Calculated properties

trigonal SnBi4Te7 (space group #164) (+1.5% biaxial (0001) strain at constant perpendicular cell length) was studied in rev-vdW-DF2, where its avg. NN distance r_NN equals 3.146 Å, its shortest center-to-vertex distance in the Bi coordination polyhedron equals 3.105 Å and its longest Bi–neighbour distance in the first coordination sphere equals 3.306 Å.
Within PBEsol, trigonal InScMn2O6 (space group #164) (-3.6% biaxial (0001) strain at constant perpendicular cell length) is found to have an avg. NN distance r_NN of 1.921 Å, a shortest center-to-vertex distance in the O coordination polyhedron of 1.865 Å and a longest O–neighbour distance in the first coordination sphere of 1.893 Å.
hexagonal Ba3Sr3Mn2N6 (space group #174) (+4.5% biaxial (0001) strain at constant perpendicular cell length) was studied in PBEsol, where its avg. NN distance r_NN equals 2.138 Å, its shortest center-to-vertex distance in the Mn coordination polyhedron equals 1.701 Å and its longest Mn–neighbour distance in the first coordination sphere equals 1.726 Å.
Within PBE, a sheet of TiMo2S4Se2 (on the lattice of TiSn2S4Se2) is found to have an avg. NN distance r_NN of 2.450 Å, a vertical distance between the top and bottom atoms of 3.300 Å and a mean bond length between the Mo site and its 6 nearest neighbours of 2.556 Å.
monoclinic AuCuSn2 (space group #12) (-3% strain along the [001] axis, no transverse cell relaxation) was studied in PBE, where its avg. NN distance r_NN equals 2.678 Å, its shortest center-to-vertex distance in the Au coordination polyhedron equals 2.592 Å and its longest Au–neighbour distance in the first coordination sphere equals 2.853 Å.
Within r2SCAN, Hf2ZrTiN4 (space group C2/m) (+1.5% shear strain between [001] and [010]) is found to have an avg. NN distance r_NN of 2.205 Å, a shortest center-to-vertex distance in the Zr coordination polyhedron of 2.263 Å and a longest Zr–neighbour distance in the first coordination sphere of 2.283 Å.
cubic Ni2ReSn (space group #225) (lattice parameters set to Ni2MnSn values) was studied in PBEsol, where its avg. NN distance r_NN equals 2.581 Å and its mean bond length between the Re site and its 8 nearest neighbours equals 2.581 Å.
trigonal W3MoS6Se2 (space group #156) (+3% strain along the [11-20] axis, no transverse cell relaxation) was studied in PBE+D3(BJ), where its avg. NN distance r_NN equals 2.425 Å, its shortest center-to-vertex distance in the W coordination polyhedron equals 2.404 Å and its longest W–neighbour distance in the first coordination sphere equals 2.540 Å.